{"compound": "SrZrSO6", "space_group": "P312", "method": "PET-OMat-S (machine-learned potential)", "compression modulus [GPa]": 101}